Computed values

Compound, Symmetry, System, Theory, Calculated band gap [eV]
tetragonal ScTi₄Ir₅, P4/mmm, "(110) facet, d_slab = 8.3 Å", DFT-PBEsol, 0.0
trigonal tristrontium dibismuthide, P3̄m1, -, DFT-HSE06, 0.7
Ti6C2N, P42/mnm, "(001) surface, 9.2 Å film", HSE12s, 0.0
Ti3VC2Sb2, P3m1, "(11-20) surface, 8.0 Å film", TM, 0.0
tetragonal Co₂MgAl, I4/mmm, -, DFT-PBEsol, 0.0
tetragonal MoRh₃Zn₂, P4/mmm, "(101) facet, d_slab = 10.9 Å", DFT-r2SCAN, 0.0
cubic LiZrAu₄, F4̄3m, -, rSCAN, 0.0
hexagonal Ca₃Sn, P6₃/m, -, HSEsol, 0.0